Computed values

Calculations on MoCl5 adsorbed on dried amorphous SiO2, with strained, exposed Si and 1.4 free OH per nm² (coverage 0.69 per nm², intact) with ωB97M-V//r²SCAN+rVV10 (remark: the same calculation in r2SCAN+rVV10 missed its lab check; one small patch, and a learned potential made the glass; the surface is metastable, as it has a lower form; at best metastable, as a reacted form is lower in r2SCAN+rVV10) yield an E_ad (negative values indicate attraction to the surface) of -0.96 eV.
Calculations on the reaction Ru(CH2CHCHCH2)(PhEt)* + O* → Ru(CH2CHCHCH)(PhEt)* + OH* on Ru(10-11) (PhEt: ethylbenzene) with r²SCAN+rVV10//rev-vdW-DF2 (remark: the same calculation in rev-vdW-DF2 missed its lab check) yield an activation energy E_a (reference: reactants adsorbed separately) of 1.65 eV.
With BEEF-vdW on rev-vdW-DF2 geometries, we obtain for an ordered monolayer of the phosphonic acid C18H39O3P (R-PO(OH)2 → RPO3H* + ½ H2, R = octadecyl) on pristine (111) facet of Au (molecular coverage 3.92 nm⁻², 2 per periodic cell) (remark: not checked against measurements; without the herringbone reconstruction) an energy of reaction per attached molecule starting from the unfunctionalised substrate and the gas (negative if downhill) of -1.10 eV and a work function of the bare surface of 5.39 eV.
Calculations on an ordered monolayer of the phosphonic acid C12H27O3P (R-PO(OH)2 → RPO3* + H2, R = dodecyl) on bare Cu(100) (5.26 molecules per nm², 2 per cell) with optB88-vdW on rev-vdW-DF2 geometries (remark: this kind of calculation missed its lab check; such changes were mostly too negative; noisy by about 0.05 eV) yield a ΔWF upon coating of 0.41 eV.
With PBE0-D3(BJ) on r²SCAN+rVV10 geometries, we obtain for the reaction Si-N + NH3 → Si-NH2 + H-N of one molecule with one Si-N bond in Si2N2O glass (one representative bond, d(Si–N) = 1.72 Å, forming ∠Si–N–Si = 118° and 128°, attacked Si bound to 4 N, leaving N to 3 Si) (remark: not checked against measurements; a learned potential made the glass) a ΔE(free molecule + empty glass → pre-reaction complex) of 0.58 eV.
Calculations on a K_{Si} center in zincblende SiC with HSE yield a zero-phonon line energy E_ZPL for capture of a hole by the defect with charge 0 of 1.38 eV, a relaxation energy for hole capture in charge state 0 of 0.17 eV, a vertical emission energy for radiative hole capture by the 0 state of 1.21 eV and a spectral width of the emission at room temperature (h⁺ capture, initial q = 0) of 0.22 eV.
With r²SCAN, we obtain for an O atom (neighbours Zn at 2.05 Å (which has 5 O), In at 2.12 Å (5 O), In at 2.18 Å (5 O), In at 2.27 Å (5 O); 2.72 Å from the defect) at an O vacancy holding one H (charge +1; as H on metal; the missing O was bonded to 3 In and 1 Zn; nearest metals In at 2.1 Å, In at 2.3 Å, In at 2.4 Å, Zn at 2.4 Å and Zn at 3.0 Å) in amorphous InGaZnO4 (remark: such values missed their lab check; a learned potential made the glass) a C_Q(¹⁷O) of 1.44 MHz and a η_Q of 0.73.
Calculations on vacancy-compensated Er-doped Pca2₁ HfO2, Er on 6.25% of cation sites and vacancies on 1.56% of O sites ((001) thin film under 0% epitaxial strain, equal biaxial, one Hf30Er2O63 SQS supercell, single-domain, Cartesian 1 along the longest lattice vector of the polar cell, 3 along +P with fluorite as the zero of polarization) with DFT-LDA (remark: not checked against measurements) yield a C11 of 409 GPa, a C22 of 400 GPa, a C33 of 392 GPa, a C23 of 137 GPa, a C13 of 135 GPa and a C12 of 168 GPa.
With PBEsol ΔSCF on r²SCAN+rVV10 geometries, we obtain for a surface Si atom (bonded to 3 Si, and to S of the adsorbate; 0.4 Å below the adsorbate-free surface's top heavy atom) beside intact adsorbed COS on unpassivated silicon (100) in the p(2×2) tilted-dimer structure (adsorption density 0.85 nm⁻²) (remark: its lab check passed, but had no case like this; partly dissociated, with a bond stretched by over 18%) a Si 2p3/2 binding energy (referenced to the vacuum level of the adsorbate-free surface, calibrated to one measured line) of 104.54 eV and a Si 2p3/2 chemical shift referenced to the substrate's own Si 2p3/2 line of 0.20 eV.
With r²SCAN+rVV10, we obtain for a freestanding (111)-oriented Hf0.5Zr0.5O2 thin film 5 cation layers thick, cut from the ferroelectric orthorhombic Pca2_1 phase (c-axis polarization, alternating hafnium and zirconium planes, H2O uptake of 2 per 45 Å² per side) (remark: not checked against measurements) a mean bond distance from O to its 3 nearest-neighbor cations at the surface the polarization points toward of 2.12 Å, an average net atomic charge (Bader) of oxygen with 3 cation neighbors at the polarization's positive face of -1.32 e, a mean bond distance from O to its 4 nearest-neighbor cations at the surface the polarization points toward of 2.19 Å, an average net atomic charge (Bader) of oxygen with 4 cation neighbors at the polarization's positive face of -1.35 e, a mean bond distance to the cation for 1-coordinate OH on the positively polarised face of 2.06 Å and an average Bader charge of OH coordinated to 1 cation on the positively polarized surface of -0.66 e.
Calculations on O-vacancy defect in a-In-Ga-Zn-O of metal composition In:Ga:Zn = 2:3:1 (atomic) (N = 174 atoms, sample 1, E_F − E_CBM = 0, with respect to ½O2) with HSE06 (relaxed in HSE06) (remark: a learned potential made the glass; not checked against measurements) yield an E_form (q = +2, most stable site) of 2.12 eV and an E_form (q = 0, most stable site) of 2.49 eV.
With RPBE//rev-vdW-DF2, we obtain for CH3CH2C(ads) on PtSi(011) (b < a < c setting) with outermost Si layer (remark: the same calculation in rev-vdW-DF2 missed its lab check; the surface itself rearranges) a ΔE_form (ref. CH4(g) and H2(g)) of 3.92 eV.
Calculations on dissociative electron capture by gaseous ZrCl2Br to give ZrCl2 + Br⁻ with PBE0-D3(BJ)//ωB97X-D3(BJ) (remark: not checked against measurements) yield a thermodynamic energy threshold E_thr at 0 K of 1.30 eV.
With PW6B95-D3(BJ)//ωB97X-D3(BJ), we obtain for the gas-phase reaction MoO2Br2 + HOSiH2OSiH2OH → MoO(OSiH2OSiH2OH)(OH)Br2 (path: proton relay through the neighboring OH; second reactant: a molecular model of a pair of neighbouring silanols; surface modeled: silica) (remark: not checked against measurements; the direct proton transfer may be lower) a Δ‡H at 298 K (singlet PES, referenced to separated reactants) of 40.3 kJ/mol.
Calculations on an N atom (bonded to 4 Al at 1.90 to 1.92 Å; 3.3 Å into the Al0.25Ga0.75N from the interface at the N face (000-1) of Al0.25Ga0.75N) in a stack of SiO2/Al0.25Ga0.75N stack with interfaces on the polar Al0.25Ga0.75N faces with r²SCAN ΔSCF on HSE06 geometries (remark: atoms' shifts narrowly missed their lab check; one small model of the interface) yield a N 1s chemical shift from the average binding energy in the bulk-like region of the Al0.25Ga0.75N of 0.03 eV.
Calculations on the reaction CH3* + H* → CH4(g) (recombinative desorption) at the two atoms of one dimer (Ge-CH3 and Ge-H) on otherwise H-passivated Ge(001)-2×1 surface (slab model with a 2.56 nm² lateral cell) with r²SCAN+rVV10 yield a ΔZPE‡ of -0.10 eV and a ZPE correction to the reaction energy, with separated products as the final state of 0.01 eV.
With r²SCAN + T-matrix and Boltzmann transport, we obtain for a C_{Hf} center in monoclinic HfO2 (P21/c) (q = -4, C relaxed into a vacancy–C_i-like complex, phonon–electron scattering omitted, n_def = 1 × 10^20 cm^-3, directional avg.) (remark: this method missed its lab check on dopants that give free carriers; the defect's scattering is probably a little low; the host's anharmonic force constants fit less well than usual) a thermal conductivity (lattice part, 200 K) of 11.3 W/m·K, a thermal conductivity (lattice part, 400 K) of 6.89 W/m·K and a thermal conductivity (lattice part, 600 K) of 5.13 W/m·K.
Calculations on CHCHCHCCH(ads) → CHCHCH(ads) + CHC(ads) on NiSi2(111) with Si termination with r²SCAN+rVV10//rev-vdW-DF2 (remark: the same calculation in rev-vdW-DF2 missed its lab check) yield an activation barrier relative to the adsorbed reactant of 1.34 eV.
Calculations on the gas-phase reaction Ir(C5Me5)(CO)2 + NH3 → Ir(NH2)(CO)2 + C5Me5H with r²SCAN-D4//PBE0-D3(BJ) (remark: not checked against measurements; the saddle lies below the separated products; the barrier from the reactants' complex may be much higher) yield a single-step enthalpy barrier at 298 K from separated reactants of 113.5 kJ/mol.
Calculations on the transition state for gas-phase ligand exchange between Si(OCH3)4 and Si2H6 to give SiH(OCH3)3 and CH3OSiH2SiH3 (along the singlet reaction coordinate) with ωB97X-D3(BJ) yield a Si-O distance (breaking bond) of 1.74 Å, a Mayer bond order for the Si-O bond being cleaved of 0.77, a Si-H distance (breaking bond) of 1.62 Å, a Mayer bond order for the Si-H bond being cleaved of 0.57, a distance between the Si and H atoms of the bond being made of 1.76 Å and a MBO of the forming Si–H bond of 0.33.
Calculations on an O atom (bonded to 1 In and 2 Ga; 2.85 Å from the defect) at an O vacancy (charge +2; the missing O was bonded to 1 In and 2 Ga; nearest metals In at 1.9 Å, Ga at 2.0 Å, Ga at 2.1 Å, In at 3.3 Å and In at 3.4 Å) in indium gallium oxide (amorphous, 1 In per 2 Ga) with r²SCAN (remark: such values missed their lab check; a learned potential made the glass; includes a lasting rearrangement of the glass) yield a C_Q(¹⁷O) of 5.71 MHz and a η_Q of 0.30.
With PBE0-D3(BJ)//ωB97X-D3(BJ), we obtain for the gas-phase dissociative electron attachment e⁻ + IrH(CO) → Ir(CO) + H⁻ (remark: not checked against measurements; includes a large, rough spin-orbit shift) a thermodynamic energy threshold E_thr at 0 K of 2.11 eV.
Calculations on an In atom (neighbours O at 2.11, 2.13, 2.17, 2.18, 2.20 and 2.61 Å; nearest metal Zn at 3.14 Å; 3.73 Å from the defect) at an O vacancy (charge +1; the missing O was bonded to 2 In and 2 Ga; nearest metals In at 2.1 Å, Ga at 2.3 Å, In at 2.3 Å, Ga at 2.4 Å and In at 3.0 Å) in a-In–Ga–Zn–O with cation ratio In:Ga:Zn = 3:2:1 with LAK on r²SCAN geometries (remark: not checked against measurements; a learned potential made the glass; it may ionize in a larger cell; the isotropic part lacks core polarization; this form is never the stable one in HSE06) yield an isotropic ¹¹⁵In HFCC of 163 MHz, a ¹¹⁵In A-tensor principal value (smallest by absolute value) of 163 MHz, a ¹¹⁵In hyperfine interaction along the principal axis of second-strongest coupling of 163 MHz and a strongest principal hyperfine coupling to the indium-115 nucleus of 164 MHz.
Calculations on the reaction HF + Si(OH)3(OAs(OH)2) → As(OH)3 + SiF(OH)3 in aqueous solution (in pure water, 1 M undissociated molecules, continuum solvation only) with r²SCAN-D4/SMD//B3LYP-D4 (remark: checked against only a few measurements; the continuum hydrates HF too weakly) yield a ΔG_rxn at 25 °C of -45.8 kJ/mol.